DFT results

When a Ti$_2$Pd contact on Si (110) is calculated with r²SCAN with HSE06 band edges (remark: this method failed its lab check), the electron barrier height is 0.37 eV and the hole barrier height is 0.75 eV.
We ran r²SCAN+rVV10 with HSE06 band edges on R$\bar{3}$m CaUO$_4$ (01$\bar{1}$2) with a R$\bar{3}$m PtCoO$_2$ (0001) overlayer (remark: this method failed a lab check: a barrier's change between two metals on one substrate) and found that its electron barrier height is 0.50 eV and its hole barrier height is 3.09 eV.
We ran r²SCAN+rVV10 with HSE06 band edges on an Ag (111)/HfSiO$_4$ (101) (zircon type) stack and found that its electron barrier height is 3.69 eV.
When amorphous Sr0.8Mg0.2O1 on GaN is calculated with r²SCAN with hybrid band edges (remark: a learned potential made the glass; this method failed a lab check: barrier for electrons), the conduction band offset of the insulator with respect to the semiconductor is 1.202 eV.
When I$\bar{4}$2d MgGeAs$_2$ (001) with a Pm$\bar{3}$m VRh$_3$ (100) overlayer is calculated with r²SCAN+rVV10 with HSE06 band edges (remark: this method failed a lab check: a barrier's change between two metals on one substrate), the electron barrier height is 1.11 eV and the hole barrier height is 0.40 eV.
When Zr2Si on F-terminated diamond(001) is calculated with r²SCAN with HSE06 band edges (remark: this method failed its lab check), the electron barrier height is 0.45 eV and the hole barrier height is 4.85 eV.
We ran r²SCAN with HSE06 band edges on a SnP$_3$ contact on β-Ga$_2$O$_3$ (100) (remark: this method failed its lab check) and found that its electron barrier height is 0.69 eV and its hole barrier height is 3.49 eV.
We ran r²SCAN with HSE06 band edges on a NiSi$_2$ contact on Si (001), with Pt segregated at the interface (remark: this method failed its lab check) and found that its electron barrier height is 0.24 eV and its hole barrier height is 0.88 eV.
When F$\bar{4}$3m GaP (110) with an Im$\bar{3}$m Mo (110) overlayer is calculated with r²SCAN+rVV10 with HSE06 band edges (remark: this method failed a lab check: a barrier's change between two metals on one substrate), the electron barrier height is 0.96 eV and the hole barrier height is 1.26 eV. In experiments on Mo on GaP, the Schottky barrier for electrons is 1.13 eV (300 K, n-type; average where reported values spread).
We ran r²SCAN+rVV10 with HSE06 band edges on Fm$\bar{3}$m Cs$_2$TeBr$_6$ (100) with a Pm$\bar{3}$m RuAl (100) overlayer (remark: this method failed a lab check: a barrier's change between two metals on one substrate) and found that its electron barrier height is 0.78 eV and its hole barrier height is 1.66 eV.
When I4$_1$/amd GdVO$_4$ (100) with an I4/mcm V$_5$Si$_3$ (110) overlayer is calculated with r²SCAN+rVV10 with HSE06 band edges (remark: this method failed a lab check: a barrier's change between two metals on one substrate; 4f levels left out), the electron barrier height is 0.41 eV and the hole barrier height is 4.05 eV.
We ran r²SCAN with HSE06 band edges on an Ag contact on AlGaAs$_2$ (110) (remark: this method failed a lab check: a barrier's change between two contacts on one III–V crystal; this method failed a lab check: a barrier's change between two nitrides or other such compounds on Si or Ge) and found that its electron barrier height is 0.99 eV and its hole barrier height is 0.75 eV.